First-principles data

Compound & Space group & Case & Method & Remark & Result \\
\hline
one Ag atom on free-standing graphene with a single C vacancy & - & where it lands & r2SCAN+rVV10 & - & Bader effective charge of Ag, positive for electron loss 0.47 e; Hirshfeld atomic spin moment, Ag 0.14 μB; total spin magnetic moment 1 μB; minimum Ag–C separation 2.17 Å \\
substitutional Ag on the Hf site in amorphous Hf$_{41}$Si$_{11}$N$_{48}$ & - & mean value over the sites sampled & r2SCAN meta-GGA & a learned potential made the glass & Bader effective charge of Ag, positive for electron loss 0.12 e; volume enclosed by the zero-flux surfaces around Ag 18.4 Å³; local moment on the Ag atom 0.0 μB; nearest-neighbor distance of Ag 2.33 Å \\
Si2 Ti1 & Fddd & interstitial silver diffusion, cell setting with a < b < c & r2SCAN meta-GGA & - & Q$_{Bader}$(Ag), lowest-energy state -1.39 e; magnetic moment of the silver atom in the minimum-energy configuration 0.0 μB; defect relaxation volume in the ground state 28.2 Å³; shortest Ag–Si interatomic distance in the most stable configuration 2.28 Å; shortest Ag–Ti interatomic distance in the most stable configuration 2.65 Å \\
C1 Ta1 & Fm-3m & interstitial silver diffusion & r2SCAN meta-GGA & - & Q$_{Bader}$(Ag), lowest-energy state -0.68 e; magnetic moment of the silver atom in the minimum-energy configuration 0.0 μB; defect relaxation volume in the ground state 24.1 Å³; shortest Ag–C interatomic distance in the most stable configuration 2.08 Å; shortest Ag–Ta interatomic distance in the most stable configuration 2.50 Å \\
isolated Ag atom on substrate-free 1H-MoS$_{2}$ single layer with a same-side S vacancy pair on nearest-neighbour sites of the upper face & - & adatom site after deposition from below & r2SCAN+rVV10 & - & Bader effective charge of Ag, positive for electron loss 0.54 e; Hirshfeld atomic spin moment, Ag 0.01 μB; total spin magnetic moment 1 μB; minimum Ag–S separation 2.60 Å \\